Simulation summary

bare Ir(111) slab, Ru atom (in C14H17Ru; bonded to 6 C, and to 3 Ir of the surface) of reacted Ru(EtCp)2 (split into C14H17Ru (on Ir) and H (on Ir)), coverage 0.98 per nm² | r2SCAN ΔSCF on r2SCAN+rVV10 geometries (remark: its lab check passed, but had no case like this; its calibration, in a metal, may not carry over; other products may be lower; less sure for a transition metal in a compound) | core-level Ru 3d5/2 binding energy (from the Fermi level, calibrated to one measured line) 279.97 eV
TiN in Fm-3m, dissolved Na, rich limits set by the pure elements or spontaneous vacancies, ignoring other compounds | optB86b-vdW on r2SCAN geometries (remark: the same calculation in r2SCAN missed its lab check) | equilibrium activation energy of diffusion by Ti vacancies, from its most stable site (Ti-rich) 6.34 eV | equilibrium activation energy of diffusion by Ti vacancies, from its most stable site (N-rich) 3.83 eV
amorphous In-Ga-Zn oxide (In:Ga:Zn = 1:2:1), O atom (bonded to 1 In, 1 Ga and 1 Zn; 3.00 Å from the defect) at an O vacancy (charge 0; the missing O was bonded to 1 Ga and 3 Zn; nearest metals Zn at 1.5 Å, Zn at 1.6 Å, Zn at 1.6 Å, Ga at 2.7 Å and In at 3.5 Å) | r2SCAN (remark: such values missed their lab check; a learned potential made the glass) | quadrupole coupling C_Q of ¹⁷O 5.31 MHz | field-gradient asymmetry η 0.27
a shorted capacitor of polar (Pca21) Hf0.5Zr0.5O2 (001) between Mo(110) electrodes, 8 cation planes thick, ordered alloy, bcc Mo strained to fit the film, abrupt single-domain model, polarization counted from cubic fluorite, with 1 O removed for each outermost cation at its top interface, polarized away from the top interface | HSE06 band edges on the r2SCAN+rVV10 line-up (remark: this method missed its lab check) | electron barrier (interface that the polarization points away from) 1.81 eV | electron barrier (interface that the polarization points toward) 1.97 eV | hole barrier (interface that the polarization points away from) 3.96 eV | hole barrier (interface that the polarization points toward) 3.80 eV
gaseous CoF3, name: cobalt trifluoride | ωB97X-D3(BJ) | zero-point energy 0.163 eV
isolated Br⁰–Y⁰ atom pair, lowest electronic state found, positive if the Y end is positive | scalar-relativistic r2SCAN | dipole moment (1.3 Å apart) -1.05 D | dipole moment (1.4 Å apart) -0.13 D | dipole moment (1.5 Å apart) 0.26 D | dipole moment (1.6 Å apart) 0.70 D | dipole moment (1.8 Å apart) 0.95 D | dipole moment (2 Å apart) 1.02 D
scission of surface-bound Al(CH2CHCH2)(C2H5)2 into surface-bound Al(C2H5)2 and CH2CHCH2 on the Al/Ni termination of NiAl(110) | RPBE//rev-vdW-DF2 (remark: this method puts whole depositions too far uphill) | reaction energy (each species adsorbed separately) -0.42 eV
a-InGaZnO4 model prepared by cooling at 270 K/ps, O atom (bonded to 2 In and 2 Zn; to 2 In and 1 Zn without the defect; 3.08 Å from the defect) at interstitial H (charge +1; as a hydroxyl; nearest metals Zn at 2.4 Å, Zn at 2.6 Å, In at 2.7 Å, Ga at 3.0 Å and In at 3.0 Å) | HSE06 on r2SCAN geometries (remark: such values missed their lab check; a learned potential made the glass; includes a lasting rearrangement of the glass) | quadrupole coupling C_Q of ¹⁷O 4.14 MHz
amorphous In-Ga-Zn-O (In:Ga:Zn = 1:3:6), O atom (bonded to 1 In, 1 Ga and 2 Zn; to 1 Ga and 2 Zn without the defect; 3.04 Å from the defect) at an O vacancy (charge 0; the missing O was bonded to 1 In and 2 Zn; nearest metals Zn at 1.6 Å, Zn at 1.7 Å, In at 1.9 Å, Zn at 3.0 Å and Zn at 3.0 Å) | LAK on r2SCAN geometries (remark: such values missed their lab check; a learned potential made the glass) | quadrupole coupling C_Q of ¹⁷O -2.26 MHz
the reaction Rh(MeCp)(chd)* + O* → Rh(cyclo[C(CH2)CHCHCHCH])(chd)* + OH* on Rh(111), chd: 1,3-cyclohexadiene | harmonic transition-state theory on rev-vdW-DF2 (remark: this method missed its lab check on barriers) | log10 of the forward rate constant in s⁻¹ (200 °C, per site at unit coverages) 2.3 | log10 of the forward rate constant in s⁻¹ (300 °C, per site at unit coverages) 4.1 | log10 of the forward rate constant in s⁻¹ (400 °C, per site at unit coverages) 5.4 | log10 of the backward rate constant in s⁻¹ (300 °C, per site at unit coverages) -11.8
extra H atom at an interstitial site near the amorphous Al2O3/amorphous In3GaZn2O8 interface, 0.2 Å into the amorphous Al2O3 from interface 2, bonded to 1 O at charge +1, bonded to 1 Ga at charge -1 | HISS (remark: one site in one model; one charge is only metastable; its depth differs with its charge; the same calculation in HSE06 missed its lab check) | transition level above valence band of amorphous In3GaZn2O8 (+1/-1) 3.98 eV
Sc-doped wurtzite GaN with Sc on 16.7% of cation sites, (0001) film at +1% biaxial strain, one quasi-random Ga40Sc8N48 cell | r2SCAN (remark: not checked against measurements) | static permittivity perpendicular to c (at fixed strain) 10.45 | static permittivity along c (at fixed strain) 12.14